DFT results

At the r2SCAN+U level, tetragonal Sr$_2$AlWO$_6$ (I4/mmm, tetragonal) shows an average Sr vibrational frequency ω$_{av}$ of 134 cm-1, an average Al vibrational frequency ω$_{av}$ of 404 cm-1, an average W vibrational frequency ω$_{av}$ of 199 cm-1 and an average O vibrational frequency ω$_{av}$ of 426 cm-1.
At the r2SCAN + spin-orbit coupling level, conduction electrons in orthorhombic Cd$_4$SeS$_3$ (Pmn2$_1$, orthorhombic) shows a thermoelectric power (TEP) at 300 K with doping of 1e+18 per cubic centimetre of -250 uV/K, a thermoelectric power (TEP) at 300 K with doping of 1e+19 per cubic centimetre of -92 uV/K and a thermoelectric power (TEP) at 300 K with doping of 1e+20 per cubic centimetre of -25 uV/K.